Simulation summary

HZO (HfZrO₄) (Pc), Al_Zr-Ta_Hf pair, polar orthorhombic phase, Hf and Zr in alternate (001) planes, charge +1, spin 1/2, about C1 symmetry, nucleus: O with 1 Ta at 2.04 Å and 2 Zr at 2.04 to 2.33 Å, 2.67 Å from the atom with the most spin | hybrid DFT (HSE06) (remark: a lower, rearranged state exists) | ¹⁷O Fermi contact term -9.26 MHz | anisotropic ¹⁷O hyperfine coupling constant b (A∥ = a + 2b) -8.66 MHz | ¹⁷O quadrupole coupling constant 2.33 MHz | electric field gradient asymmetry parameter 0.64 | net unpaired spin inside the atomic Voronoi polyhedron 0.048 electrons | l = 0 projected spin population in the atom's PAW sphere 0.001 electrons
beta-Ga2O3 (C2/m), Li on Ga's site, charge +1, spin 3/2, on the Ga site with 4 O at a mean 1.84 Å, about Cs symmetry, nucleus: O with 1 Li at 1.93 Å and 2 Ga at 2.03 Å, with the most spin | r²SCAN on HSE06 geometries (remark: the ground state is unsure; in a test radical the isotropic part was over 25% off the all-electron value) | ¹⁷O Fermi contact term -34.1 MHz | anisotropic ¹⁷O hyperfine coupling constant b (A∥ = a + 2b) -42.4 MHz
sapphire (alumina), Mg_Al-Si_Al pair, charge -1, spin 1/2, about C1 symmetry, nucleus: O with 1 Si at 1.73 Å and 3 Al at 1.89 to 2.09 Å, 1.73 Å from the atom with the most spin | hybrid DFT (HSE06) (remark: this charge is never the stable one) | ¹⁷O Fermi contact term -88.0 MHz | anisotropic ¹⁷O hyperfine coupling constant b (A∥ = a + 2b) -7.14 MHz | net unpaired spin inside the atomic Voronoi polyhedron 0.048 electrons | l = 0 projected spin population in the atom's PAW sphere 0.009 electrons | local p-channel spin population (PAW-sphere projection) 0.029 electrons
HfO2 (Pca21), Ti on Hf's site, charge +2, spin 1, about C1 symmetry, nucleus: O with 2 Hf at 2.17 to 2.28 Å, 1 Ti at 2.25 Å and 1 O at 2.49 Å, with the most spin | DD-PBE0 on HSE06 geometries (remark: a lower, rearranged state exists; the electron may be partly the host's own) | ¹⁷O Fermi contact term -22.6 MHz | anisotropic ¹⁷O hyperfine coupling constant b (A∥ = a + 2b) -62.0 MHz | ¹⁷O quadrupole coupling constant -13.7 MHz | net unpaired spin inside the atomic Voronoi polyhedron 0.832 electrons
wurtzite zinc oxide, S_O-V_O pair, charge +1, spin 1/2, about Cs symmetry, nucleus: O with 4 Zn at 1.93 to 2.00 Å, 3.71 Å from the atom with the most spin, mean of 2 alike | PBEsol on HSE06 geometries (remark: this charge is never the stable one) | ¹⁷O Fermi contact term -11.0 MHz | anisotropic ¹⁷O hyperfine coupling constant b (A∥ = a + 2b) -3.21 MHz | ¹⁷O quadrupole coupling constant -0.87 MHz | net unpaired spin inside the atomic Voronoi polyhedron 0.022 electrons
rutile germanium dioxide, Cr_Ge defect, charge +1, spin 1/2, about D2h symmetry, nucleus: O with 3 Ge at 1.88 to 1.90 Å, 3.44 Å from the atom with the most spin, mean of 4 alike | hybrid DFT (HSE06) | ¹⁷O Fermi contact term -2.46 MHz | anisotropic ¹⁷O hyperfine coupling constant b (A∥ = a + 2b) -0.71 MHz | ¹⁷O quadrupole coupling constant 8.07 MHz | electric field gradient asymmetry parameter 0.13 | net unpaired spin inside the atomic Voronoi polyhedron 0.000 electrons
rutile (titanium dioxide), Pd_Ti defect, charge +2, spin 1, about Cs symmetry, nucleus: O with 3 Ti at 1.93 to 2.10 Å, 2.69 Å from the atom with the most spin | r²SCAN on HSE06 geometries (remark: a lower, rearranged state exists; in a test radical the isotropic part was over 25% off the all-electron value) | ¹⁷O Fermi contact term -8.28 MHz | anisotropic ¹⁷O hyperfine coupling constant b (A∥ = a + 2b) 3.82 MHz
m-zirconia, Ti_Zr-Oᵢ pair, charge +1, spin 1/2, about C1 symmetry, nucleus: O with 3 Zr at 2.05 to 2.15 Å and 1 O at 2.36 Å, 2.36 Å from the atom with the most spin | r²SCAN on HSE06 geometries (remark: in a test radical the isotropic part was over 25% off the all-electron value) | ¹⁷O Fermi contact term -22.8 MHz | anisotropic ¹⁷O hyperfine coupling constant b (A∥ = a + 2b) -15.3 MHz
alpha-quartz silica, Tc_Si defect, charge -1, spin 2, about C2 symmetry, nucleus: O with 2 Si at 1.60 to 1.62 Å, 3.54 Å from the atom with the most spin, mean of 2 alike | PBEsol on HSE06 geometries | ¹⁷O Fermi contact term -0.89 MHz | anisotropic ¹⁷O hyperfine coupling constant b (A∥ = a + 2b) -0.23 MHz | ¹⁷O quadrupole coupling constant -5.43 MHz | net unpaired spin inside the atomic Voronoi polyhedron 0.006 electrons
hexagonal lanthanum oxide (P-3m1), Si_La-Oᵢ pair, charge 0, spin 1/2, about C1 symmetry, nucleus: O with 1 Si at 1.65 Å and 3 La at 2.59 to 3.15 Å, part of the defect, 2.2 Å from the atom with the most spin | DD-PBE0 on HSE06 geometries (remark: this charge is never the stable one) | ¹⁷O Fermi contact term -67.3 MHz | anisotropic ¹⁷O hyperfine coupling constant b (A∥ = a + 2b) -66.7 MHz | ¹⁷O quadrupole coupling constant -5.82 MHz | net unpaired spin inside the atomic Voronoi polyhedron 0.405 electrons
zircon-type hafnium silicate, Al_Si-F_O pair, charge -1, spin 1/2, about Cs symmetry, nucleus: O with 1 Si at 1.63 Å and 2 Hf at 2.11 to 2.25 Å, 4.35 Å from the atom with the most spin, mean of 2 alike | r²SCAN on HSE06 geometries (remark: this charge is never the stable one; in a test radical the isotropic part was over 25% off the all-electron value) | ¹⁷O Fermi contact term -3.27 MHz | anisotropic ¹⁷O hyperfine coupling constant b (A∥ = a + 2b) -0.11 MHz
wurtzite aluminum nitride (P6₃mc), Li_Al-O_N pair, charge 0, spin 1/2, about Cs symmetry, nucleus: O with 3 Al at 1.86 to 1.88 Å and 1 Li at 2.03 Å, part of the defect, 3.42 Å from the atom with the most spin | hybrid DFT (HSE06) | ¹⁷O Fermi contact term -0.11 MHz | anisotropic ¹⁷O hyperfine coupling constant b (A∥ = a + 2b) -0.64 MHz | ¹⁷O quadrupole coupling constant 2.51 MHz | electric field gradient asymmetry parameter 0.00 | net unpaired spin inside the atomic Voronoi polyhedron 0.002 electrons | local p-channel spin population (PAW-sphere projection) 0.002 electrons
rutile SnO2 (P42/mnm), N on O's site next to N on O's site, charge -1, spin 1/2, about Cs symmetry, nucleus: O with 3 Sn at 2.06 to 2.07 Å, 2.95 Å from the atom with the most spin, mean of 2 alike | r²SCAN on HSE06 geometries (remark: in a test radical the isotropic part was over 25% off the all-electron value) | ¹⁷O Fermi contact term -2.81 MHz | anisotropic ¹⁷O hyperfine coupling constant b (A∥ = a + 2b) -2.65 MHz